{"formula": "CdHgSe₂TeZn", "sg": "No. 8", "xc": "r2SCAN+rVV10", "energy of mixing ΔE_mix (reference states: Cd₂HgSe₂Te and Zn₂HgSe₂Te, both in space group P3m1) [meV per atom]": -0.452}